Computed values

Crystal & Case & Functional & Remark & Zn 2p3/2 binding energy (referenced to the vacuum level of the adsorbate-free surface, calibrated to one measured line) [eV] \\
\hline
clean wz-ZnO(10$\bar{1}$0) surface & surface Zn atom (bonded to 3 O, and to N of the adsorbate; 0.1 Å above the adsorbate-free surface's top heavy atom; one of 2 alike) beside the adsorbed product of the step Zr(NMe2)4 → Zr(NMe2)3* + NMe2*, θ = 0.75 nm⁻² & PBEsol ΔSCF on r2SCAN+rVV10 geometries & its lab check passed, but had no case like this; its calibration, in a metal, may not carry over; the product may have lower forms & 1026.01 \\
zinc-blende ZnS(110), with one H2S for each top Zn, a third of them split into SH and H & Zn atom (in C2H5Zn; bonded to C, and to 3 S of the surface) of the adsorbed product of the step S-H* + ZnEt2 → S-ZnEt* + C2H6, coverage 0.82 per nm² & HSE06 ΔSCF on r2SCAN+rVV10 geometries & its lab check passed, but had no case like this; the surface is metastable, as it has a lower form; its calibration, in a metal, may not carry over; the product may have lower forms & 1025.92 \\